formula  symmetry  system  theory  result
In2Se2S  I41md  -  r²SCAN+rVV10  formation enthalpy -0.62 eV/atom
CaSnF6  P-31c  -  r²SCAN+rVV10, without spin-orbit coupling, over all directions  electron effective mass m* 0.72 m_0
Hf3Zr2Nb3N8  Cmme  -  r2SCAN  crystal density 10.07 g/cm3; decomposition energy (negative if stable) 98 meV/atom; cohesive energy per atom 7.13 eV/atom; density of states at the Fermi energy 0.26 per eV per atom
Nb9Ni11Sn11  C2  -  r2SCAN  calculated energy band gap 0.00 eV
BiGaF8  C2/m  -  an optimally tuned hybrid (PBE-based)  short-range HFX fraction αSR (tuned) 36.7 %; spread of the Wannier function used for tuning 0.57 Å²
CeYN2  R-3m  isolated O impurity  r2SCAN  ΔH_sol(O on N site) -6.41 eV; solution energy of O on the N site at saturation 0.09 eV; relaxation volume of O on the N site -0.4 Å^3
CsCl-type TiTc  -  -  r2SCAN  crystal density 8.20 g/cm3; decomposition energy (negative if stable) -48 meV/atom; cohesive energy per atom 6.00 eV/atom; density of states at the Fermi energy 0.79 per eV per atom
TiVCo2SnBi  P-4m2  -  r2SCAN  crystal density 8.91 g/cm3; decomposition energy (negative if stable) 109 meV/atom; cohesive energy per atom 4.22 eV/atom